Computed values

Formula & Symmetry & System & Method & Remark & Electron band mass [m_0] \\
\hline
Hf2ZrS4Se2 & C2 & sheet, 3 layers & HSE06+D3 & doubtful & 0.43 \\